DFT results

rhombohedral FeAlF6 (R-3) / r2SCAN+U / elastic tensor component C15: -6.6 GPa
orthorhombic La2NiSi (Amm2) / r2SCAN meta-GGA / PDOS(E_F) of lanthanum 5d orbitals per eV per atom of La: 0.76 / PDOS(E_F) of lanthanum 4f orbitals per eV per atom of La: 0.079 / PDOS(E_F) of nickel 3d orbitals per eV per atom of Ni: 0.35 / PDOS(E_F) of silicon 3p orbitals per eV per atom of Si: 0.29